gas-phase dissociative ionization e⁻ + Si(NEt2)(OMe)3 → Si(OMe)3⁺ + NEt2 + 2 e⁻ / B2GP-PLYP-D3(BJ)//ωB97X-D3(BJ) (remark: not checked against measurements) / thermochemical reaction threshold ΔE(0 K): 10.32 eV